{"compound": "perovskite polymorph of NaTaO3", "system": "(001) film at -3% biaxial strain, space group Pna21", "method": "r2SCAN+rVV10", "remark": "not checked against measurements", "mean bond length of Na [Å]": 2.426, "shortest bond of Na [Å]": 2.270, "effective coordination number of Na": 6.9, "largest displacement of Na from its ideal site [Å]": 0.17, "mean bond length of Ta [Å]": 1.962, "shortest bond of Ta [Å]": 1.939}